With r²SCAN, we obtain for the (010) surface of ZrHfO4 (Pmmn) (7.1 Å film) a mean nearest-neighbor separation of 2.012 Å, a z_max − z_min of the slab's atomic positions of 5.663 Å and a closest atom–atom distance of 1.982 Å. Calculations on the (100) surface of T′-phase lanthanum cuprate (6.0-Å-thick slab) with PBE yield a mean nearest-neighbor separation of 2.157 Å, a z_max − z_min of the slab's atomic positions of 4.095 Å and a closest atom–atom distance of 1.897 Å. Calculations on the (100) surface of monoclinic CoFe2Mn2 (C2/m) (17.2-Å-thick slab) with PBEsol yield a mean nearest-neighbor separation of 2.381 Å, a z_max − z_min of the slab's atomic positions of 16.02 Å and a closest atom–atom distance of 2.368 Å. With PBE, we obtain for the (010) surface of BaGa2As2 (P21/c) (5.1 Å film) a mean nearest-neighbor separation of 2.596 Å, a z_max − z_min of the slab's atomic positions of 3.201 Å and a closest atom–atom distance of 2.395 Å.